Calculations on N substituting for O (N_O) in Mg2ZnO3 [P-3m1, trigonal] (Wyckoff position 2d (1/3, 2/3, 0.83)) with hybrid DFT (HSE06) yield a charge-state transition level (2+/+) referenced to the VBM of 0.06 eV, a charge-state transition level (2+/+) under the CBM of 4.90 eV, a charge-state transition level (+/0) referenced to the VBM of 0.91 eV, a charge-state transition level (+/0) under the CBM of 4.06 eV, a charge-state transition level (0/−) referenced to the VBM of 1.73 eV and a charge-state transition level (0/−) under the CBM of 3.24 eV.

With hybrid DFT (HSE06), we obtain for F substituting for O (F_O) in C4H2Cl2N4O2 [C2/c, monoclinic] (8f site at (0.02, 0.16, 0.08)) a charge-state transition level (+/0) referenced to the VBM of 0.94 eV, a charge-state transition level (+/0) under the CBM of 2.56 eV, a charge-state transition level (0/−) referenced to the VBM of 2.16 eV and a charge-state transition level (0/−) under the CBM of 1.34 eV.

With DD-RSH-CAM, we obtain for Li on Mg's site in wadsleyite (Mg2SiO4) [Imma] (site 4a at 0 0 0) (remark: further charges may be stable) a charge-state transition level (+/0) referenced to the VBM of 1.60 eV, a charge-state transition level (+/0) under the CBM of 7.24 eV, a charge-state transition level (0/−) referenced to the VBM of 2.08 eV and a charge-state transition level (0/−) under the CBM of 6.76 eV.

Calculations on Mn on Zn's site in Zn4V2O9 [P21] (site 2a at 0.28 0.7 0.39) with r2SCAN with HSE06 band edges yield a charge-state transition level (+/0) referenced to the VBM of 2.04 eV and a charge-state transition level (+/0) under the CBM of 1.95 eV.